Computed values

PBEsol ΔSCF on r2SCAN+rVV10 geometries predicts that a surface Ru atom (bonded to 6 Al and 4 Ru, and to Br of the adsorbate; 0.1 Å above the adsorbate-free surface's top heavy atom; one of 4 alike) beside reacted Br2 (split into 2 × Br (on Ru)) on bare RuAl(110) surface (coverage 1.00 per nm²) (remark: its lab check passed, but had no case like this; other products may be lower) has a Ru 3d5/2 relative binding energy (substrate line set to zero) of 0.08 eV.

PBEsol ΔSCF on r2SCAN+rVV10 geometries predicts that a Ru atom (in C9H9O3Ru; bonded to 7 C) of the adsorbed product of the step Ru(dmbd)(CO)3 → C9H9O3Ru* + H* (Ru(dmbd)(CO)3 dissociates at a C-H bond of one of the diene's methyls; dmbd = 2,3-dimethylbutadiene) on (2×2)-O_hcp/Ru(0001) at θ_O = 0.25 (coverage 0.99 per nm²) (remark: not checked against measurements; the product may have lower forms; less sure for a transition metal in a compound) has a core-level Ru 3d5/2 binding-energy shift (relative to Ru bonded to 7 C in gaseous Ru(dmbd)(CO)3, after adding the adsorbate-free surface's work function) of -1.13 eV.